Simulation summary

Formula, Symmetry, System, Method, Remark, Result
Ga2Se5, C2/m, -, MACE-MPA-0+D3(BJ) (machine-learned potential), -, shear modulus (Hill average) 10.97 GPa; Young's modulus (Hill average) 28.18 GPa; Poisson's ratio (Hill average) 0.285
orthorhombic ordered Ba0.5Ca0.5, #65, -, DFT (PBEsol), -, density of states within about 0.2 eV of the Fermi level 1.200 states/eV per atom; mean Fermi velocity 3.035 10⁵ m/s; Drude plasma energy (mean over directions) 2.756 eV
cubic TiRhAs, #216, "ε_[111] = +2%, uniaxial", DFT (r2SCAN), -, "energy relative to the unstrained cell 3.908 meV/atom; uniaxial stress, positive in tension 3.864 GPa"
tetragonal AgZn2InO4, #121, "ε_[110] = -1%, uniaxial", DFT (r2SCAN), -, lowest optical phonon at the zone centre (negative if imaginary) 49.23 cm⁻¹
monoclinic AsP3Te6, #6, -, r²SCAN+D3(BJ), "doubtful: the cells may differ in a second way, such as a distortion that only some of them made, so their differences needn't come from the stated change", volume 27 Å³ per atom
cubic Sr3PCl3, #221, -, BEEF-vdW, -, lowest optical phonon at the zone centre (negative if imaginary) 62.03 cm⁻¹
rhombohedral SrRuHgH6, #160, -, hybrid DFT (HSE06), -, volume 11 Å³ per atom
orthorhombic TiWMo2Si8, #47, -, DFT (PBEsol), -, density of states within about 0.4 eV of the Fermi level 0.248 states/eV per atom; shear modulus (Hill average) 170.0 GPa; Young's modulus (Hill average) 398.4 GPa; Poisson's ratio (Hill average) 0.172; longitudinal speed of sound in a polycrystal 8.009 km/s; transverse speed of sound in a polycrystal 5.043 km/s
orthorhombic Ti2AgB2, #65, -, PET-OMAD-S (machine-learned potential), -, formation energy -0.6 eV per atom
rhombohedral Al2PbBr6, #146, -, vdW-DF2, -, lowest optical phonon at the zone centre (negative if imaginary) 31.43 cm⁻¹
AlBAsSb, Pmm2, +3% uniaxial strain along [001], hybrid DFT (HSE06), -, density of states within about 0.2 eV of the Fermi level 0.018 states/eV per atom
rhombohedral V2PdN, #160, -, PET-OMAD-S (machine-learned potential), -, shear modulus (Hill average) 79.24 GPa; Young's modulus (Hill average) 211.8 GPa; elastic constant C11 320.6 GPa; elastic constant C12 129.8 GPa; elastic constant C13 175.0 GPa; elastic constant C33 361.2 GPa
LaRh2B2N, I4/mmm, -, DFT (r2SCAN), -, "resistivity times mean free path, ρλ (along c) 19.29 10⁻¹⁶ Ω m²"
orthorhombic ordered Mg0.25Hg0.75Se0.25Te0.75, #38, -, DFT (PBEsol), -, formation energy -0.3 eV per atom
LiAgAl2Se4, I-42m, -, SCAN, doubtful: it includes the strain energy of another functional's geometry, formation energy -0.9 eV per atom
tetragonal ordered Mg0.5Zn0.5La2, #123, -, AM05, -, density of states within about 0.2 eV of the Fermi level 1.295 states/eV per atom